Simulation summary

PBEsol+SOC gives EuAg₂GeSi in I4mm a net spin moment of 1.34 μB/atom.
optB88-vdW predicts that ZrMn6GaSi5 in P-6m2 has a net spin moment of 0.77 μB/atom.
PBEsol gives HoGa₂ in Fd-3m a net spin moment of 1.18 μB/atom.
HSE06+D3(BJ) predicts that V2S3Se in P3m1 has a net spin moment of 0.33 μB/atom.
PBEsol+SOC predicts that SnV2S5Te in P3m1 has a net spin moment of 0.16 μB/atom.
AM05+SOC gives Ni₅Al₃ in P3m1 a net spin moment of 0.17 μB/atom.
PBEsol+SOC predicts that Cs₂LiFeCl₆ in Fm-3m (remark: not the ground state) has a net spin moment of 0.50 μB/atom.
BEEF-vdW gives alpha-oxygen (O) (started as C2/c) a net spin moment of 1.00 μB/atom.
rVV10 predicts that Pd₂VMo₂Se₁₀ in P-3m1 has a net spin moment of 0.08 μB/atom.
PBEsol predicts that CoNiFe6 in Cmmm has a net spin moment of 2.05 μB/atom.
PBEsol+SOC predicts that Ni₃FePt₄ in P4/mmm has a net spin moment of 0.74 μB/atom.
r2SCAN predicts that Al₅Pt₄Mn in P4/mmm has a net spin moment of 0.23 μB/atom.
WC gives USn₃ in P4/mmm a net spin moment of 0.00 μB/atom.
PBEsol predicts that Sc2MnPt9 in I4/mmm (remark: not the ground state) has a net spin moment of 0.34 μB/atom.
LDA gives CuMnCl₃I in P1 a net spin moment of 0.67 μB/atom.
r2SCAN predicts that ScMn₂Ge₄ in I4/mmm has a net spin moment of 0.99 μB/atom.
r²SCAN+D3(BJ)-ATM gives Sr₂RuZnO₆ in I4/m a net spin moment of 0.20 μB/atom.
HSE12s predicts that RaMnSeO6 in P312 (at 6 GPa) has a net spin moment of 0.33 μB/atom.
vdW-DF-cx predicts that Co₂Ni₃ in I4/mmm (on the lattice of Rh2Ni3) has a net spin moment of 1.10 μB/atom.
mBEEF predicts that Fe₂Si in P-62m (at 3 GPa) (remark: doubtful: it relaxed to a cell whose proportions differ from the given one's by over 8%) has a net spin moment of 1.40 μB/atom.
r²SCAN+rVV10 predicts that Hf2SnV2Se10 in P-3m1 has a net spin moment of 0.15 μB/atom.
PBEsol gives Mn₂FeCoNi₂ in P3m1 (+3% shear strain between [11-20] and [1-100]) a net spin moment of 1.93 μB/atom.
HSE06 predicts that CoRuAg₁₆ in C2/m has a net spin moment of 0.21 μB/atom.
r2SCAN gives Mg₂MnAs₂O₈ in P-1 a net spin moment of 0.38 μB/atom.